DFT results

crystal & space group & system & method & maximum host-atom displacement [Å] \\
\hline
orthorhombic lithium magnesium nitride & - & neutral H interstitial defect, simulation box of 24 atoms & PBEsol & 0.343 \\
1T-TiSe2 & P-3m1 & neutral Li interstitial, 27-atom cell & PBE+D3(BJ) & 0.067 \\
MgCdZn$_2$O$_4$ & P3m1 & neutral O self-interstitial, simulation box of 32 atoms & PBEsol & 0.999 \\
YScGaN$_3$ & P3m1 & neutral N self-interstitial, 24-atom simulation cell, -3% equibiaxial strain parallel to (0001) & PBE & 0.595 \\
YSeH & P-6m2 & neutral Li interstitial, 24-atom cell & PBEsol & 0.099 \\
δ-tungsten mononitride & - & neutral B interstitial defect, simulation box of 36 atoms & PBEsol & 0.783 \\
GaAl$_5$P$_6$ & P1 & neutral O interstitial defect, simulation box of 48 atoms & PBEsol & 0.471 \\
InGa3AlN5 & Cm & neutral Al interstitial, 30-atom cell & PBE & 0.549 \\